- LiBTe2 (I-42d): r2SCAN formation energy -0.27 eV per atom
- Na<sub>3</sub>CaFe<sub>2</sub>(PO<sub>4</sub>)<sub>3</sub> (P-1, triclinic): r2SCAN+U, with HSE06's ε∞ static dielectric constant 13.0
- Ba<sub>7</sub>O<sub>6</sub> (P-3m1, trigonal): r2SCAN+rVV10 density 5.76 g/cm³, energy above competing phases 20 meV/atom, cohesive energy 5.11 eV/atom, states at Fermi level 0.21 per eV per atom
- WSi<sub>2</sub> (C222, orthorhombic): Boltzmann transport in two models of scattering (r2SCAN's bands fitted to HSE06's, with spin-orbit coupling) two-signed Seebeck coefficient at 600 K 100 μV/K
- Bi<sub>2</sub>Sb<sub>2</sub>Te (R-3m, rhombohedral), (01-12) surface: r2SCAN+rVV10 (remark: perhaps lowered by a distortion) surface energy 0.39 J/m²
- FeSe2 (Pa-3): LDA bulk modulus 157 GPa; vs lab value: FeSe2 (marcasite type (ferroselite), Pnnm): bulk modulus = 114.1 GPa (single crystal, 298 K, third-order Birch-Murnaghan fit, pressure derivative fixed at 4.6, X-ray diffraction under pressure)
- Mn<sub>5</sub>Fe<sub>2</sub>H<sub>13</sub> (P-1, triclinic): r2SCAN+DMFT at 600 K with a fixed double counting, paramagnetic, with an assumed rate for phonons resistivity at 600 K by DMFT 1041 μΩ cm
- MgAl<sub>2</sub>SnSb<sub>4</sub> (I-4, tetragonal), temperature: 600, bands: hse06, carriers: electrons, doping: 19: strained cells' levels (r2SCAN, without spin-orbit coupling) electrons' deformation potential 1.9 eV